DFT results

ordered Cs<sub>0.5</sub>K<sub>0.5</sub>O<sub>4</sub>Br<sub>0.5</sub>Cl<sub>0.5</sub> [No. 160] by LAK (remark: doubtful: it includes the strain energy of another functional's geometry) -> energy of mixing from CsKO8Cl2 and CsKO8Br2 in the R-3m structure 0.672 meV/atom
(11-20)-oriented intermetallic Co<sub>2</sub>NiAl<sub>4</sub> surface [No. 160], thickness t = 6.8 Å by AM05 -> work function 3.97 eV
Ca5Pd4Ag [P4/mmm], (110) surface, 5.0 Å film by PET-OMAD-S (machine-learned potential) -> surface energy 0.62 J/m²
intermetallic ScNiAl<sub>2</sub>, (001) surface slab, thickness ~13 Å, Sn replacing the outermost Al atoms by PBEsol (remark: doubtful: the average over energy may be far from the value at the Fermi level itself, and can even change the other way) -> density of states within about 0.2 eV of the Fermi level 0.747 states/eV per atom
RbK2OsO4(1 0 0) [I-4m2], slab thickness = 6.3 Å by HSE06 -> ionization energy 3.97 eV
Fe2Co3Ga [P-3m1], (10-10) surface, 6.9 Å film by HSE06 (remark: doubtful) -> spin polarisation near the Fermi level 28.21 %
intermetallic Ni<sub>2</sub>ZnAl<sub>2</sub> [No. 164] by PET-OMat-S (machine-learned potential) -> formation energy -0.44 eV per atom
(010)-oriented intermetallic Au<sub>7</sub>Ag<sub>5</sub> surface [No. 12], thickness t = 4.3 Å by HSE06 (remark: doubtful: it includes the strain energy of another functional's geometry) -> surface energy 1.01 J/m²
(100)-oriented ordered Ga<sub>0.2</sub>Al<sub>0.8</sub>As<sub>0.2</sub>Sb<sub>0.8</sub> surface [No. 44], thickness t = 8.6 Å by PBEsol -> electron affinity 4.20 eV
YbAl2Ge2 [P-3m1], (0001) surface, 20.2 Å film by PBEsol -> surface energy 0.97 J/m²
Hg5O4Cl2 [Ibam], N substituting for O, 1 in 16 by TM -> net spin moment of the cell 1 μB, largest spin moment on one atom 0.573 μB
intermetallic FeCo<sub>4</sub>Ni<sub>4</sub> [No. 139] by PBEsol -> density of states within about 0.2 eV of the Fermi level 1.021 states/eV per atom, spin polarisation near the Fermi level -67.28 %, shear modulus (Hill average) 110.1 GPa, Young's modulus (Hill average) 284.9 GPa, elastic constant C11 412.8 GPa, elastic constant C12 90.56 GPa
barium silver oxide Ba<sub>2</sub>AgO<sub>3</sub> [No. 71] by r2SCAN-L -> density of states within about 0.4 eV of the Fermi level 0.121 states/eV per atom
tantalum niobium molybdenum phosphide TaNbMoP<sub>3</sub> [No. 38], (010) facet, thickness t = 4.9 Å by PET-MAD-S 1.6 (machine-learned potential) (remark: doubtful: the cells may differ in a second way, such as a distortion that only some of them made, so their differences needn't come from the stated change) -> surface energy 2.29 J/m²
RbLiMoO<sub>4</sub> (rubidium lithium molybdate) [No. 9], Pb<sub>Li</sub> defect, 1 in every 4 substituted by HISS -> calculated widest gap near the Fermi level 2.882 eV, calculated gap between filled and empty levels 2.369 eV, net spin moment of the cell 1 μB, largest spin moment on one atom 0.504 μB
thallium rhenium chloride Tl<sub>2</sub>ReCl<sub>6</sub> [No. 225], (111) facet, thickness t = 11.2 Å by HSE06 (remark: not the ground state) -> ionization energy 6.80 eV